Simulation summary

Calculations on Cs1 O3 Rb1 Sn2 [R-3m, No. 166] (+1.2% shear strain between [1-100] and [0001]) with r2SCAN-L yield an electron effective mass of 0.33 electron masses.
Calculations on C2 Cu1 N3 [Cmcm, No. 63] (+2.4% shear strain between [001] and [100]) with HSE06+D3(BJ) yield a calculated band gap of 3.42 eV.
Calculations on Co4 Fe1 Ni8 [C2/m, No. 12] (at 8 GPa) with HSE yield a calculated band gap of 0.00 eV.
With GGA-PBEsol, we obtain for C4 Co1 Fe1 Mn2 [I-4, No. 82] (on the lattice of Mn2FeCoN4) a density of states within about 0.2 eV of the Fermi level of 0.417 states/eV per atom, a spin polarisation near the Fermi level of -92.25 % and a largest spin moment on one atom of 0.632 μB.
With r²SCAN, we obtain for Hf3 Sn1 [Pm-3n, No. 223] (on the lattice of Nb3Sn) a density of states within about 0.2 eV of the Fermi level of 0.984 states/eV per atom, a shear modulus (Hill average) of 70.72 GPa, a Young's modulus (Hill average) of 189.8 GPa, an elastic constant C11 of 371.7 GPa, an elastic constant C12 of 114.4 GPa and an elastic constant C44 of 46.28 GPa.
With r²SCAN, we obtain for Bi2 Cd1 K2 Rb2 [R-3m, No. 166] an electron effective mass of 0.20 electron masses.
Calculations on Co1 Ga8 Lu2 [P4/mmm, No. 123] with r²SCAN yield a density of states within about 0.4 eV of the Fermi level of 0.317 states/eV per atom.
Calculations on Al1 Ca1 La1 Sn1 [Amm2, No. 38] with r²SCAN yield a volume of 30.3 Å³ per atom.